DFT results

Within r2SCAN+rVV10, the reaction Ta-N + H2O → Ta-OH + H-N of one molecule with one Ta-N bond in glassy Ta3N5 (local geometry of one bond selected for a low transition state: length 2.06 Å, Ta–N–Ta angles involving it 103° and 119°, 6 N nearest neighbours at the attacked Ta, 3 Ta at the leaving N) (remark: this method missed its lab check on reaction energies; a learned potential made the glass; other bonds change too; the search is unsure in glasses with a metal; the attacked bond doesn't fully break) is found to have a reaction free energy (25 °C, 1 bar of each gas) of -0.35 eV, a reaction free energy (400 °C, 1 bar of each gas) of 0.28 eV and a reaction free energy (900 °C, 1 bar of each gas) of 1.07 eV. Within r2SCAN+rVV10, the reaction Si-N + H2 → Si-H + H-N of one molecule with one Si-N bond in glassy Si3N4 (single typical site: bond length 1.75 Å, Si under attack with 4 N neighbors, departing N with 3 Si neighbors and angles to the bond of 113° and 123°) (remark: this method missed its lab check on reaction energies; a learned potential made the glass; the attacked bond doesn't fully break) is found to have a reaction free energy (25 °C, 1 bar of each gas) of 1.70 eV, a reaction free energy (400 °C, 1 bar of each gas) of 2.22 eV and a reaction free energy (900 °C, 1 bar of each gas) of 2.93 eV.